Calculated properties

| formula | space group | method | result |
|---|---|---|---|
| NaLi2AsO4 | Pmn21 | r2SCAN meta-GGA | optical dielectric constant 2.59; ionic permittivity 3.25; RI 1.61; birefringence 0.014; reflectance R (hν < E_g) 0.054; electronic polarizability α_e 7.52 Å³ per formula unit |
| kieserite-type FeSO4·H2O | - | r²SCAN+U | average on-site harmonic force constant for iron 167 N/m; average on-site harmonic force constant for hydrogen 259 N/m; average on-site harmonic force constant for sulfur 1231 N/m; average on-site harmonic force constant for oxygen 406 N/m |